Simulation summary

At the LAK on r2SCAN geometries level, an In atom (neighbours O at 2.10, 2.14, 2.15 and 2.24 Å; nearest metal Zn at 3.09 Å; 2.32 Å from the defect) with the most spin in its sphere at an O vacancy (charge +1; the missing O was bonded to 1 In, 1 Ga and 1 Zn; nearest metals In at 2.3 Å, Zn at 2.6 Å, Zn at 2.8 Å, Ga at 2.9 Å and In at 3.1 Å) in InGaZnO$_4$ (amorphous, low density, 5.24 g/cm³) (remark: a learned potential made the glass; it may ionize in a larger cell; this form is never the stable one in HSE06) shows a s-orbital spin population in the atom's PAW sphere of 0.173 electrons, an on-site p spin magnetisation within the PAW radius of 0.070 electrons and a spin-up minus spin-down d occupation in the atom's PAW sphere of -0.002 electrons.